{"formula": "CuCoVO4", "sg": "Cmcm", "case": "(10-1) surface, on: cation", "xc": "r²SCAN+U", "Ead of CO on a metal(loid) cation [eV]": -0.88, "Ead of H2O on a metal(loid) cation [eV]": -0.97, "CO adsorption energy minus H2O adsorption energy on a metal/metalloid cation [eV]": 0.10}
{"formula": "Cd2MgLi3Te3Br3", "sg": "Pmn2_1, orthorhombic", "xc": "r2SCAN", "crystallographic density Dx [g cm⁻³]": 4.03, "signed distance to the hull of all other phases (positive above) [meV atom⁻¹]": 39, "cohesive energy Ec [eV/atom]": 2.81}
{"formula": "TiSc3O6", "sg": "Ia-3, cubic", "xc": "r²SCAN+U", "cell volume per atom [Å^3/atom]": 11.7}
{"formula": "Li2Mg3ZrO6", "sg": "C2/m", "xc": "HSE06", "cell volume per atom [Å^3/atom]": 9.7}
{"formula": "NaBa3SrSiS4", "sg": "I-4", "xc": "r2SCAN", "formation energy from the elements [eV/atom]": -1.92}
{"formula": "Pr23TlAs8O48", "sg": "P1, triclinic", "case": "(101) surface plane", "xc": "r2SCAN", "surface formation energy [J/m²]": 0.75}
{"formula": "ordered CoGa0.5Al0.5", "sg": "Fm-3m, cubic", "xc": "r2SCAN", "magnetic moment per atom [μ_B/atom]": 0.00}
{"formula": "magnesium hafnate", "sg": "R3c, rhombohedral", "xc": "HSE06", "calculated smallest direct gap [eV]": 6.93, "crystallographic density Dx [g cm⁻³]": 7.33, "signed distance to the hull of all other phases (positive above) [meV atom⁻¹]": 29}